compound & symmetry & system & functional & result \\
\hline
Be$_{4}$NiMg & F$\bar{4}$3m & - & r2SCAN meta-GGA & crystallographic density D$_{x}$ 3.45 g/cc; energy of cohesion 3.78 eV atom⁻¹; electronic DOS g(E$_{F}$) 0.102 per eV per atom \\
LiAg2SbSeS3 & P1 & - & DD-r2SCANH with spin-orbit coupling & calculated bandgap energy 1.9 eV \\
Ca2ScIn2GaO8 & C2/m & - & HSE06 hybrid DFT & mean atomic volume 13 A^3/atom \\
GeNbCl$_{5}$F$_{3}$ & P$\bar{1}$ & - & r2SCAN meta-GGA & r2SCAN high-frequency relative permittivity 2.66 \\
boron monoxide & P2$_{1}$/c & - & r2SCAN meta-GGA & magnetic moment per atom 0.0 μB/atom \\
PdO2 & P-3m1 & temperature: 300, bands: hse06, carriers: holes, doping: 20 & AMSET (r2SCAN's bands fitted to HSE06's, without spin-orbit coupling) & Seebeck coefficient with 10²⁰ holes per cm³ at 300 K by AMSET 351 μV/K; maximum p-type power factor at 300 K from AMSET 39.4 μW/(cm K²); p-type PF_max (AMSET, best axis, 300 K) 47.0 μW/(cm K²); AMSET p-type PF_best/PF_worst at 300 K and the optimal doping for the best axis 1.9; maximum p-type thermoelectric figure of merit at 300 K (assumed κ$_{L}$) 0.78 \\
ScGa2RhO6 & P21/m & (20-1) surface & r2SCAN meta-GGA & E$_{surf}$ 0.9 J/m2 \\
SnAg$_{3}$Ge$_{3}$SiP$_{6}$ & I222 & - & HSE06 hybrid DFT & calculated direct gap E$_{g}$^dir 1.00 eV \\
BiRuTa(100) surface & F$\bar{4}$3m & - & r2SCAN+rVV10 & E$_{surf}$ 2.0 J/m2 \\
MoN2 & P-6m2 & - & r2SCAN meta-GGA & formation enthalpy -0.4 eV atom⁻¹ \\
PdSiSe$_{3}$ & C2/m & - & r2SCAN+rVV10 & bulk modulus B 26 GPa \\
GaAuMg$_{4}$Si & P4/mmm & - & r2SCAN, from the optical spectrum & Drude plasma frequency 5.32 eV \\